DFT results

an extra Mg atom in amorphous Ga2O3, charge +2, mean over cells by r²SCAN (remark: not checked against measurements; a learned potential made the glass; a lower path may be missing) => migration energy barrier to a distance of 10 Å, referenced to the lowest site 2.85 eV